First-principles data

compound & space group & case & theory & result \\
\hline
(310)-oriented Fe$_{13}$Co$_{3}$ surface & No. 221 & - & r2SCAN & surface energy 2.67 J/m² \\
(012)-oriented Cr$_{8}$O$_{21}$ surface & No. 2 & - & r2SCAN & adsorption energy of whole CH4 in the try's functional -0.16 eV \\
As5Se8 & F-43m & - & r2SCAN & energy of formation -0.04 eV per atom \\
KAsS2 & Cc & - & r2SCAN & density 2.50 g/cm³; energy above competing phases 23 meV/atom; cohesive energy 3.16 eV/atom \\
ScMo2O6 & P21/c & (11-1) surface & r2SCAN & surface energy 0.93 J/m² \\
GaCrO$_{3}$ & No. 15 & - & r2SCAN & energy of formation -2.25 eV per atom \\
Ti3O & Cmmm & no spin & r2SCAN & energy of formation -1.53 eV per atom \\
Sc$_{5}$Pd$_{2}$Ga$_{5}$ & No. 71 & - & r2SCAN & shear modulus 45 GPa; Young's modulus 117 GPa \\